DFT results

- CdZn4SeTe4 (R3m): r²SCAN+SOC hole conductivity effective mass (directional harmonic mean) 0.233 m0
- BiScSb2S6 (Cm): rev-vdW-DF2 (remark: doubtful) hole conductivity effective mass (directional harmonic mean) 0.422 m0
- Al2PBi (I-42d): PBEsol+D3(BJ) hole conductivity effective mass (directional harmonic mean) 0.230 m0
- HgZn3S3Se (Amm2): DFT (PBEsol) hole conductivity effective mass (directional harmonic mean) 0.247 m0
- AuAgCs2Br5Cl (Fmm2): DFT (PBEsol) hole conductivity effective mass (directional harmonic mean) 0.252 m0, energy of mixing ΔE_mix (reference states: Cs2AgAuCl6 and Cs2AgAuBr6, both in space group I4/mmm) 2.83 meV atom⁻¹
- perovskite YGaO3 (Pnma): DFT (PBEsol) hole conductivity effective mass (directional harmonic mean) 1.131 m0
- KCsAs2F8 (C2): revTPSS (remark: doubtful) hole conductivity effective mass (directional harmonic mean) 6.611 m0
- Cs2RbMnO4 (Imm2): GAM (remark: doubtful) hole conductivity effective mass (directional harmonic mean) 4.853 m0
- Ag2SiSe3 (Cmc2_1): DFT (LDA) hole conductivity effective mass (directional harmonic mean) 0.652 m0
- FrSeO2F (P2_1/m): BEEF-vdW (remark: doubtful) hole conductivity effective mass (directional harmonic mean) 4.895 m0
- UO2F2 (R-3m), atomically thin sheet, 2-layer stack: SOGGA hole conductivity effective mass (directional harmonic mean) 4.538 m0
- Al2CO (I-42d): DFT (PBEsol) hole conductivity effective mass (directional harmonic mean) 1.280 m0, Voigt–Reuss–Hill shear modulus 78.23 GPa, isotropic Young's modulus in the Voigt–Reuss–Hill (VRH) scheme 201.7 GPa, elastic stiffness constant C11 197.9 GPa, elastic stiffness constant C12 147.8 GPa